Formula; Space group; System; Functional; Remark; Result; experimental value
YNbNi2Sn2; R3m; calcium-on-yttrium substitution, 1 in 4; optB88-vdW; -; "calculated largest energy gap near the Fermi level 0.319 eV; calculated gap between the highest occupied and lowest unoccupied levels 0.000 eV"; -
CsVS2; C2/c; -; DFT-HSE06; -; calculated band gap 1.60 eV; -
P-Ti3AlC; -; niobium-on-aluminum substitution, 14.3% Nb; HSE03; -; DOS within ~0.4 eV of E_F 0.471 states/eV per atom; -
bismuth(III) oxide (Bi2O3); Pbcn; (010) facet, 10.4 Å film; r2SCAN+D4; -; calculated direct band gap 2.915 eV; bulk Bi2O3 (β, tetragonal, P-421c): band gap 2.58 eV
Al5NAs3Sb; Cm; tellurium-on-arsenic substitution (site 1 of 3), 1 in 18; DFT (LDA); doubtful: it includes the strain energy of another functional's geometry; substitutional energy 0.56 eV; -
C15 NbCr2; -; zirconium-on-niobium substitution, 1 in 8; MS2; -; DOS within ~0.4 eV of E_F 0.973 states/eV per atom; -
ordered Sr0.25Ca0.75Pd; P4/mmm; neutral native calcium interstitial, 32-atom cell, from the pure elements; PET-MAD-S 1.6 (machine-learned potential); -; defect formation enthalpy ΔH_f 2.33 eV; -
ordered Fe2Ga0.5Al2.5; P4/mmm; -; SevenNet-0 (machine-learned potential); doubtful: it relaxed to a cell whose proportions differ from the given one's by over 8%; compression modulus 132 GPa; -
Hf2TaNbGe2; Immm; zirconium-on-hafnium substitution, 1 in 10; PET-MAD-S 1.6 (machine-learned potential); -; substitutional energy -0.25 eV; -
Sn4Zn4Te7Se; Cm; -; LDA+SOC; -; calculated band gap 0.00 eV; -
HfFeRhIn; F-43m; -; DFT-r2SCAN; -; unit-cell edge length a 6.317 angstrom; -
La3NbO7; C222_1; tungsten-on-niobium substitution, 1 in 4; GAM; doubtful: it includes the strain energy of another functional's geometry; substitutional energy 2.96 eV; -